Computed values

Ni₃CuAl₂ [P3m1, #156]; GGA-PBEsol; density of electronic states g(E) within roughly 0.2 eV on either side of the Fermi level: 0.712 states/eV per atom
Co₃Pt₂Ni [P3m1, #156], using the Ru₃Pt₂Ni cell parameters; r²SCAN; density of electronic states g(E) within roughly 0.2 eV on either side of the Fermi level: 0.753 states/eV per atom; DOS spin polarization near EF: -57.01 %; maximum site-projected spin moment: 2.197 Bohr magnetons